Relaxed structures from a DFT study of randomly placed In atoms on Al sites in NiAl (Pm-3m); 6.1 per 100 lattice sites, or 12% of the Al sites

They can include metastable forms, forms that only their symmetry keeps from distorting, and reference structures, such as a clean host or a free molecule. Many lattices were held, and may come from another functional. Learned potentials proposed many of the starting structures, and made any amorphous part.

A periodic cell (93 Al, 13 In and 106 Ni atoms), relaxed in PBEsol with the lattice free:
212
Lattice="0.0005 -11.5955 5.7966 2.8851 -5.7877 -11.5731 14.4991 2.9028 2.9073" pbc="T T T"
In 4.314 -7.256 -10.111
Al 10.142 -4.372 -10.067
Ni 11.615 -5.824 -8.668
Ni 2.795 -8.744 -8.609
Ni 5.82 -5.79 -8.591
Ni 8.697 -5.827 -8.639
Ni 5.778 -8.672 -8.511
Ni 2.837 -5.834 -8.535
In 4.332 -13.031 -7.2
Al 4.279 -10.087 -7.181
Al 7.252 -10.091 -7.158
Al 10.19 -10.081 -7.196
Al 4.283 -7.263 -7.166
Al 10.194 -7.25 -7.218
Al 7.249 -7.236 -7.186
Al 13.058 -7.249 -7.229
Al 4.282 -4.381 -7.221
Al 7.249 -4.354 -7.243
Al 10.196 -4.386 -7.237
Al 13.05 -4.37 -7.23
Al 15.895 -4.389 -7.221
Ni 5.649 -2.912 -5.901
Ni 8.833 -2.918 -5.895
Ni 5.789 -14.648 -5.75
Ni 2.86 -14.49 -5.759
Ni 8.728 -8.652 -5.753
Ni 11.64 -8.674 -5.764
Ni 14.495 -8.666 -5.784
Ni 17.309 -8.622 -5.804
Ni 5.703 -5.862 -5.809
Ni 8.785 -5.858 -5.83
Ni 2.841 -5.807 -5.76
Ni 11.631 -5.813 -5.799
Ni 14.484 -5.804 -5.779
Ni 2.858 -2.885 -5.79
Ni 11.631 -2.917 -5.804
Ni 2.817 -11.532 -5.689
Ni 11.674 -11.526 -5.704
Ni 5.772 -11.423 -5.736
Ni 8.708 -11.432 -5.745
Ni 2.833 -8.698 -5.734
Ni 5.763 -8.66 -5.745
Ni 14.434 -2.982 -5.722
In 7.231 -4.382 -4.368
Al 10.207 -4.37 -4.359
Al 4.281 -4.347 -4.35
Al 10.196 -1.458 -4.384
Al 7.241 -16.006 -4.28
Al 4.334 -15.947 -4.304
In 7.227 -13.053 -4.327
Al 4.299 -13.034 -4.287
Al 10.179 -13.024 -4.269
Al 13.066 -13.035 -4.314
Al 4.305 -10.108 -4.308
Al 7.249 -10.07 -4.303
Al 10.184 -10.1 -4.338
Al 13.061 -10.096 -4.318
Al 15.892 -10.103 -4.302
Al 4.299 -7.24 -4.325
Al 7.237 -7.247 -4.342
Al 10.186 -7.23 -4.332
Al 13.073 -7.222 -4.335
Al 15.906 -7.243 -4.293
Al 13.052 -4.381 -4.328
Al 15.901 -4.368 -4.291
Al 1.42 -4.34 -4.349
Al 13.074 -1.474 -4.338
Al 15.909 -1.442 -4.28
Ni 14.435 -14.555 -2.917
Ni 11.628 -14.502 -2.864
Ni 2.865 -11.58 -2.881
Ni 8.715 -11.567 -2.882
Ni 11.681 -11.619 -2.909
Ni 5.729 -11.509 -2.862
Ni 14.441 -11.519 -2.904
Ni 2.858 -8.678 -2.897
Ni 5.778 -8.661 -2.902
Ni 14.488 -8.666 -2.851
Ni 8.671 -8.6 -2.93
Ni 11.684 -8.595 -2.923
Ni 2.848 -5.79 -2.92
Ni 5.719 -5.843 -2.861
Ni 8.779 -5.831 -2.854
Ni 11.626 -5.794 -2.883
Ni 8.785 -2.992 -2.874
Ni 11.656 -2.963 -2.94
Ni 2.871 -2.881 -2.917
Ni 14.476 -2.909 -2.873
Ni 5.711 -14.573 -2.831
Ni 8.763 -14.557 -2.823
Ni 2.901 -14.45 -2.83
Ni 14.478 -5.8 -2.848
Ni 5.68 -2.897 -2.821
Al 7.236 -13.056 -1.457
Al 10.187 -13.054 -1.451
Al 4.323 -13.026 -1.462
Al 1.419 -10.133 -1.47
Al 4.309 -10.105 -1.465
Al 7.234 -10.125 -1.469
Al 1.402 -7.231 -1.479
Al 4.319 -7.228 -1.481
Al 7.258 -7.229 -1.472
Al 4.318 -4.361 -1.487
Al 1.406 -4.338 -1.493
Al 1.428 -1.45 -1.504
Al 13.075 -1.45 -1.452
In 15.908 -13.063 -1.399
Al 13.034 -13.047 -1.426
In 10.196 -10.09 -1.44
Al 13.081 -10.112 -1.418
Al 15.921 -10.107 -1.404
Al 10.175 -7.2 -1.425
Al 13.056 -7.217 -1.418
Al 15.908 -7.221 -1.398
Al 10.179 -4.379 -1.427
Al 7.259 -4.337 -1.445
Al 13.047 -4.347 -1.432
Al 15.909 -4.34 -1.424
Al 4.343 -1.451 -1.437
Al 7.238 -1.449 -1.441
In 10.168 -1.446 -1.441
Ni 2.92 -11.619 -0.06
Ni 5.734 -11.534 -0.096
Ni 2.864 -8.654 -0.131
Ni 5.835 -8.719 -0.072
Ni 2.764 -5.78 -0.109
Ni 5.894 -5.791 -0.102
Ni 2.856 -2.897 -0.146
Ni 5.853 -2.84 -0.057
Ni 8.709 -11.6 -0.026
Ni 14.488 -8.671 0.033
Ni 8.648 -8.619 0.031
Ni 8.704 -5.777 -0.001
Ni 11.607 -5.776 0.019
Ni 14.479 -5.78 0.018
Ni 8.656 -2.941 0.05
Ni 14.483 -2.891 -0.012
Ni 2.946 0.002 -0.028
Ni 5.814 -0.035 0.04
Ni 14.482 0.006 -0.014
Ni 11.677 -11.637 0.053
Ni 14.445 -11.523 0.077
Ni 11.666 -8.587 0.065
Ni 11.656 -2.954 0.06
Ni 8.605 -0.018 0.123
Ni 11.709 -0.014 0.094
Al 1.432 -13.053 1.442
In 7.217 -13.069 1.422
Al 4.3 -13.043 1.431
Al 4.371 -10.181 1.422
Al 7.227 -10.114 1.404
Al 10.175 -10.132 1.429
Al 1.399 -7.192 1.429
Al 7.256 -7.206 1.427
Al 10.155 -7.215 1.447
In 4.338 -4.293 1.428
Al 13.05 -1.473 1.449
In 1.443 -10.118 1.462
Al 13.045 -10.108 1.454
Al 15.928 -10.126 1.472
In 4.337 -7.238 1.458
Al 13.065 -7.197 1.471
Al 1.395 -4.358 1.45
Al 7.275 -4.341 1.462
Al 10.162 -4.336 1.45
Al 13.044 -4.335 1.46
Al 7.251 -1.477 1.484
Al 10.161 -1.466 1.48
Al 4.375 -1.432 1.473
Al 10.159 1.407 1.486
Al 13.04 1.439 1.459
Ni 11.706 -11.593 2.798
Ni 8.649 -11.523 2.81
Ni 8.691 -8.691 2.754
Ni 11.644 -8.618 2.847
Ni 14.438 -0.052 2.845
Ni 2.957 -11.635 2.94
Ni 5.753 -11.569 2.934
Ni 14.492 -11.577 2.909
Ni 5.795 -8.823 2.923
Ni 14.448 -8.723 2.876
Ni 11.592 -5.777 2.904
Ni 8.761 -5.743 2.863
Ni 14.437 -5.714 2.871
Ni 8.726 -2.904 2.903
Ni 11.603 -2.899 2.901
Ni 14.476 -2.876 2.893
Ni 11.61 -0.021 2.891
Ni 3.006 -8.788 3.016
Ni 2.843 -5.678 2.987
Ni 5.858 -5.691 2.986
Ni 5.857 -2.843 2.979
Al 13.065 -10.136 4.348
Al 13.01 -7.231 4.349
Al 13.022 -4.321 4.347
Al 13.029 -1.446 4.34
Al 1.431 -10.195 4.375
Al 4.376 -10.189 4.39
Al 7.24 -10.204 4.364
In 10.155 -10.112 4.359
In 7.279 -7.265 4.389
Al 4.37 -7.227 4.386
Al 10.183 -7.201 4.358
Al 10.168 -4.332 4.355
Ni 5.822 -8.855 5.85
Ni 14.425 -8.734 5.842
Ni 11.595 -5.776 5.812
Ni 14.353 -5.751 5.797
Ni 11.64 -8.647 5.857
Ni 8.707 -8.715 5.967
Al 13.033 -7.222 7.237
Ni 14.466 -8.713 8.587

A periodic cell (93 Al, 13 In and 106 Ni atoms), relaxed in PBEsol with the lattice free:
212
Lattice="-2.8992 5.7977 -11.5565 2.9012 -11.5767 -5.7694 -14.5524 -2.9101 0.0084" pbc="T T T"
Al -13.13 -7.243 -15.864
Al -4.308 -7.232 -15.851
Al -7.289 -4.366 -15.864
Al -4.313 -4.363 -15.86
Al -1.399 -4.363 -15.881
Al -10.255 -7.238 -15.839
Al -7.289 -7.208 -15.838
Ni -0.028 -5.851 -14.455
Ni -14.582 -5.724 -14.478
Ni -11.648 -5.689 -14.472
Ni -8.833 -5.717 -14.462
Ni -5.734 -5.74 -14.463
Ni -5.892 -2.988 -14.451
Ni -14.568 -2.875 -14.457
Ni -11.736 -2.902 -14.509
Ni -8.683 -2.923 -14.491
Ni -11.636 -8.757 -14.441
Ni -8.893 -8.693 -14.398
Ni -2.861 -5.782 -14.42
Ni -2.763 -2.995 -14.432
Al -13.122 -10.186 -12.973
Al -10.219 -10.178 -12.98
In -13.108 -7.224 -12.956
Al -10.23 -7.203 -13.002
In -7.293 -7.22 -12.978
Al -4.31 -7.209 -12.966
Al -1.444 -7.236 -12.964
Al -4.327 -4.354 -12.98
Al -1.44 -4.351 -12.958
Al -13.136 -4.276 -12.994
Al -10.217 -4.299 -12.998
Al -7.271 -4.305 -12.987
Al -13.156 -1.469 -12.998
Al -7.251 -1.472 -12.994
Al -15.987 -1.435 -12.971
In -10.197 -1.424 -12.994
In -4.335 -1.438 -12.975
Al -1.419 -1.423 -12.984
In -7.268 1.463 -12.967
Al -4.293 1.477 -12.972
Ni -8.767 -8.827 -11.561
Ni -8.754 -5.609 -11.558
Ni -11.659 -8.843 -11.54
Ni -5.776 -8.723 -11.52
Ni -2.904 -8.677 -11.544
Ni -0.001 -8.692 -11.532
Ni -0.034 -5.855 -11.477
Ni -2.884 -5.784 -11.527
Ni -14.597 -5.714 -11.46
Ni -5.759 -5.712 -11.506
Ni -11.676 -5.596 -11.538
Ni -14.584 -2.887 -11.508
Ni -11.736 -2.903 -11.478
Ni -8.664 -2.911 -11.48
Ni -5.832 -2.947 -11.476
Ni -2.829 -2.943 -11.478
Ni -14.615 -0.066 -11.468
Ni -2.852 0.069 -11.475
Ni -17.425 2.859 -11.535
Ni -14.622 2.932 -11.482
Ni -2.874 2.898 -11.523
Ni -11.668 3.005 -11.51
Ni -8.726 3.027 -11.523
Ni -5.717 2.951 -11.491
Ni -11.748 -0.103 -11.429
Ni -8.62 -0.112 -11.416
Ni -5.796 -0.005 -11.387
Al -13.089 -10.164 -10.094
Al -10.198 -10.194 -10.093
Al -7.28 -10.154 -10.142
Al -4.371 -10.145 -10.145
Al -13.13 -7.234 -10.064
In -10.222 -7.205 -10.135
Al -7.28 -7.2 -10.103
Al -4.361 -7.204 -10.13
Al -1.446 -7.242 -10.101
Al -1.428 -4.354 -10.081
Al -13.138 -4.316 -10.062
Al -10.201 -4.272 -10.074
Al -7.265 -4.341 -10.072
Al -4.33 -4.339 -10.085
Al -13.146 -1.475 -10.053
Al -1.467 -1.424 -10.07
Al -16.011 1.424 -10.08
Al -13.15 1.419 -10.066
In -10.178 1.446 -10.078
Al -4.34 1.459 -10.069
Al -1.465 1.456 -10.059
Al -4.322 4.333 -10.081
Al -10.188 -1.489 -10.039
Al -7.225 -1.485 -10.043
Al -4.329 -1.463 -10.048
Al -7.211 1.458 -10.038
Ni -5.836 -8.576 -8.782
Ni -2.924 -8.592 -8.762
Ni -8.792 -11.663 -8.726
Ni -11.636 -11.605 -8.659
Ni -8.744 -8.682 -8.686
Ni 0.066 -8.658 -8.71
Ni -5.821 -5.78 -8.662
Ni -2.897 -5.798 -8.658
Ni 0.029 -5.805 -8.665
Ni -2.879 -2.918 -8.654
Ni -0.002 -2.875 -8.659
Ni -11.685 -8.747 -8.626
Ni -11.712 -5.709 -8.606
Ni -8.703 -5.723 -8.608
Ni -14.577 -2.891 -8.627
Ni -11.67 -2.888 -8.622
Ni -8.726 -2.9 -8.626
Ni -5.791 -2.927 -8.641
Ni -11.709 -0.08 -8.594
Ni -8.661 -0.073 -8.583
Ni -14.575 -0.03 -8.632
Ni -5.783 -0.013 -8.622
Ni -2.904 0.016 -8.638
Ni -8.575 2.922 -8.63
Ni -5.784 2.918 -8.628
Ni -2.915 2.898 -8.632
Al -1.437 -7.223 -7.26
Al -1.418 -4.363 -7.253
Al -10.199 -13.052 -7.216
Al -13.08 -10.163 -7.224
Al -10.22 -10.152 -7.226
In -7.306 -10.156 -7.214
In -4.41 -10.155 -7.226
Al 1.525 -10.156 -7.223
In -1.438 -10.147 -7.224
Al -13.081 -7.231 -7.247
Al -10.206 -7.224 -7.218
Al -7.29 -7.207 -7.231
Al -4.376 -7.206 -7.237
Al -7.279 -4.352 -7.227
Al -4.353 -4.352 -7.245
Al -13.127 -4.329 -7.206
Al -10.208 -4.336 -7.221
Al -13.127 -1.469 -7.198
Al -10.19 -1.465 -7.212
Al -7.245 -1.475 -7.214
Al -4.337 -1.465 -7.242
Al -1.45 -1.447 -7.226
Al -10.175 1.402 -7.199
Al -7.253 1.448 -7.213
Al -4.353 1.454 -7.21
Al -1.455 1.459 -7.216
Ni 0.089 -5.74 -5.866
Ni -5.858 -2.975 -5.85
Ni -2.826 -2.974 -5.861
Ni -11.631 -11.598 -5.775
Ni -11.642 -8.681 -5.816
Ni 0.168 -8.713 -5.782
Ni -8.815 -8.628 -5.752
Ni -11.67 -5.781 -5.806
Ni -8.761 -5.78 -5.803
Ni -5.827 -5.782 -5.802
Ni -2.93 -5.751 -5.848
Ni -14.564 -2.898 -5.789
Ni -11.663 -2.893 -5.796
Ni -8.745 -2.915 -5.813
Ni 0.01 -2.903 -5.824
Ni -14.565 -0.029 -5.775
Ni -11.65 -0.032 -5.798
Ni -8.724 -0.025 -5.811
Ni -5.84 0.033 -5.843
Ni -2.844 0.053 -5.833
Ni -2.907 -11.676 -5.658
Ni -8.827 -11.644 -5.709
Ni 0.086 -11.641 -5.721
Ni -5.83 -8.574 -5.693
Ni -2.998 -8.638 -5.728
Ni -5.881 -11.691 -5.637
Al -10.224 -10.122 -4.353
Al -13.09 -7.238 -4.38
Al -10.233 -7.221 -4.355
Al -7.312 -7.228 -4.375
In -1.397 -7.244 -4.354
Al 1.501 -7.21 -4.351
Al -13.107 -4.353 -4.357
Al -4.358 -4.355 -4.396
Al -10.223 -4.338 -4.387
Al -7.299 -4.343 -4.379
Al -1.409 -4.323 -4.366
Al -13.128 -1.472 -4.361
Al -10.216 -1.482 -4.376
Al -7.301 -1.483 -4.408
In -4.323 -1.487 -4.355
Al -1.385 -1.461 -4.371
Al -4.354 1.455 -4.365
Al -7.318 -10.095 -4.318
Al -4.385 -7.212 -4.321
Al -1.435 1.439 -4.339
Ni -11.722 -5.84 -2.961
Ni -8.75 -5.776 -3.037
Ni -5.838 -5.755 -3.015
Ni -2.937 -5.715 -2.975
Ni -11.718 -2.864 -2.958
Ni -8.714 -2.87 -2.968
Ni -8.748 -0.135 -3.029
Ni -5.906 -0.094 -2.964
Ni 0.124 -5.675 -2.891
Ni -14.533 -2.929 -2.894
Ni -5.955 -2.9 -2.902
Ni -2.736 -2.906 -2.883
Ni 0.035 -2.902 -2.904
Ni -2.75 -0.041 -2.893
Al -7.309 -4.319 -1.453
Al -10.22 -1.467 -1.452
Al -13.122 -4.364 -1.437
In -10.217 -4.359 -1.439
Al -7.315 -1.478 -1.435
Al -4.336 -1.455 -1.419
Al -1.401 -1.463 -1.43

A periodic cell (93 Al, 13 In and 106 Ni atoms), relaxed in PBEsol with the lattice free:
212
Lattice="0.0013 -5.765 11.6337 -8.7054 8.6745 5.8293 -11.593 -8.6596 -2.9157" pbc="T T T"
Al -12.991 -7.186 -1.504
Al -10.117 -7.194 -1.449
Ni -11.472 -8.652 -0.121
Ni -14.588 -5.684 -0.077
Ni -11.443 -5.736 -0.005
Ni -8.746 -5.708 0.076
Ni -8.768 -2.906 0.11
Ni -5.901 -2.954 0.214
Al -1.412 -1.457 1.427
Al -13.036 -1.438 1.45
Al -4.371 1.492 1.413
In -13.027 -7.168 1.455
Al -10.115 -7.216 1.479
Al -4.356 -4.353 1.505
Al -15.948 -4.282 1.476
Al -13.039 -4.265 1.496
Al -10.17 -4.3 1.514
Al -7.324 -4.342 1.523
Al -10.159 -1.401 1.496
Al -7.309 -1.42 1.507
Al -4.375 -1.449 1.451
Ni -2.893 0.037 2.659
Ni -2.871 -2.976 2.801
Ni -5.913 0.039 2.806
Ni -5.856 2.965 2.85
Ni -8.712 -8.664 2.921
Ni -8.737 -5.761 2.943
Ni -5.845 -5.77 2.929
Ni -17.383 -2.892 2.938
Ni -14.484 -2.87 2.936
Ni -5.887 -2.924 2.89
Ni -11.595 -2.838 2.942
Ni -8.736 -2.848 2.946
Ni -17.362 -0.154 2.931
Ni -14.448 -0.058 2.859
Ni -11.616 0.011 2.931
Ni -8.72 0.037 2.932
Ni -11.493 -8.647 3.044
Ni -11.552 -5.691 2.994
Ni -8.65 2.86 3
Ni -14.482 -5.643 3.051
Al -7.277 -7.219 4.336
Al -4.368 -4.34 4.314
Al -13.012 -10.1 4.412
Al -10.115 -10.119 4.363
Al -13.025 -7.172 4.429
Al -10.138 -7.187 4.381
Al -15.945 -4.291 4.41
Al -13.029 -4.273 4.41
Al -10.155 -4.282 4.392
Al -7.298 -4.313 4.362
Al -18.816 -1.464 4.372
Al -15.922 -1.474 4.404
Al -13.049 -1.426 4.398
Al -10.168 -1.402 4.394
Al -7.309 -1.401 4.374
In -4.356 -1.438 4.378
In -1.407 -1.423 4.353
Al -13.039 1.397 4.405
Al -10.156 1.445 4.398
In -15.936 1.456 4.371
Al -7.275 1.45 4.404
In -4.374 1.47 4.399
In -13.106 4.286 4.399
Al -10.127 4.313 4.413
Al -7.223 4.32 4.402
Ni -5.872 -5.794 5.718
Ni -11.601 -11.502 5.783
Ni -8.682 -8.659 5.766
Ni -14.492 -8.649 5.839
Ni -11.568 -8.639 5.809
Ni -8.714 -5.756 5.789
Ni -14.49 -5.727 5.833
Ni -11.589 -5.741 5.82
Ni -17.391 -2.877 5.85
Ni -14.492 -2.86 5.85
Ni -5.958 -2.871 5.801
Ni -11.591 -2.846 5.839
Ni -8.728 -2.849 5.819
Ni -8.682 5.764 5.838
Ni -2.785 -2.94 5.867
Ni -17.442 -0.049 5.882
Ni -14.462 -0.033 5.919
Ni -11.598 0.013 5.874
Ni -8.71 0.018 5.86
Ni -11.546 2.828 5.916
Ni -8.691 2.886 5.851
Ni -5.844 2.966 5.921
Ni -11.504 5.753 5.925
Ni -8.696 8.623 5.876
Ni -5.908 0.009 5.957
Ni -14.559 2.897 6.028
Ni -2.883 0.012 6.094
Al -13.016 -10.065 7.244
Al -10.129 -10.066 7.209
Al -15.957 -7.186 7.245
Al -10.13 -7.185 7.223
Al -7.278 -7.202 7.188
Al -4.39 -7.239 7.198
Al -7.32 -4.305 7.247
Al -13.035 -7.19 7.254
Al -15.939 -4.315 7.28
Al -13.042 -4.312 7.274
Al -10.168 -4.299 7.253
In -4.344 -4.335 7.26
Al -1.381 -4.32 7.284
Al -18.817 -1.444 7.302
Al -15.948 -1.443 7.299
Al -13.044 -1.444 7.303
Al -10.16 -1.427 7.288
Al -7.291 -1.44 7.299
Al -4.37 -1.428 7.335
Al -15.986 1.437 7.339
Al -13.058 1.447 7.311
Al -10.135 1.44 7.304
Al -7.261 1.468 7.31
Al -4.364 1.481 7.347
Al -10.111 4.307 7.289
Al -7.238 4.341 7.298
Ni -5.866 -8.705 8.511
Ni -8.722 -8.69 8.611
Ni -14.558 -8.59 8.606
Ni -11.51 -8.58 8.619
Ni -8.761 -5.721 8.647
Ni -5.917 -5.727 8.644
Ni -11.529 -11.498 8.703
Ni -8.664 -11.396 8.698
Ni -17.387 -5.771 8.706
Ni -14.493 -5.77 8.688
Ni -11.577 -5.77 8.689
Ni -17.39 -2.888 8.738
Ni -14.501 -2.901 8.73
Ni -11.599 -2.892 8.726
Ni -8.732 -2.877 8.724
Ni -14.517 0.007 8.743
Ni -11.609 0.015 8.735
Ni -8.704 0.011 8.732
Ni -5.815 0.002 8.734
Ni -11.585 2.899 8.724
Ni -8.676 2.902 8.736
Ni -8.632 5.731 8.681
Ni -20.223 -2.93 8.791
Ni -2.832 -2.852 8.802
Ni -5.865 -2.84 8.767
Ni -5.796 2.917 8.751
Ni -2.787 -5.692 8.857
Al -15.928 -7.229 10.139
Al -13.04 -7.175 10.15
Al -13.059 -4.356 10.141
Al -13.072 -1.458 10.139
Al -15.936 -1.434 10.145
Al -10.163 -1.438 10.137
Al -10.133 1.445 10.133
Al -13.084 1.467 10.137
Al -7.278 -10.082 10.199
In -13.024 -10.029 10.164
Al -10.096 -10.042 10.171
Al -10.18 -7.197 10.165
In -7.298 -7.223 10.192
In -4.376 -7.194 10.194
Al -15.931 -4.352 10.151
Al -18.807 -4.348 10.16
Al -10.165 -4.329 10.157
Al -7.272 -4.303 10.159
Al -4.38 -4.288 10.201
Al -1.412 -4.294 10.209
Al -7.256 -1.441 10.155
Al -4.363 -1.431 10.166
Al -7.226 1.467 10.156
Al -10.117 4.318 10.171
Al -7.224 4.35 10.183
Ni -11.671 -2.947 11.544
Ni -8.67 -2.92 11.544
Ni -17.318 -2.837 11.542
Ni -11.718 0.019 11.491
Ni -8.584 0.008 11.504
Ni -11.613 2.903 11.465
Ni -17.332 -5.849 11.558
Ni -14.489 -5.807 11.611
Ni -11.599 -5.767 11.615
Ni -14.498 -2.911 11.586
Ni -5.824 -2.866 11.614
Ni -2.94 -2.886 11.571
Ni -14.517 0.021 11.574
Ni -5.804 0.008 11.587
Ni -8.62 2.935 11.571
Ni -14.55 -8.605 11.687
Ni -11.517 -8.572 11.71
Ni -8.775 -5.696 11.686
Ni -5.852 -5.657 11.74
Ni -2.829 -5.7 11.662
Al -15.905 -4.358 13.024
Al -13.073 -1.45 13.004
Al -15.959 -1.439 13.006
Al -15.937 -7.219 13.091
In -18.768 -4.326 13.088
Al -13.051 -4.349 13.059
Al -10.174 -4.341 13.096
Al -7.303 -4.269 13.093
In -10.148 -1.465 13.065
Al -7.241 -1.416 13.064
Al -4.391 -1.396 13.05
Al -7.215 1.434 13.073
In -10.157 1.464 13.055
Ni -14.522 -2.874 14.362
Ni -5.802 0.002 14.541
Ni -11.627 -3.004 14.554
Ni -11.624 -0.006 14.562
Ni -8.68 2.874 14.575
Ni -8.596 -0.008 14.661
Al -7.215 1.411 16.017
Al -10.104 1.438 16.051
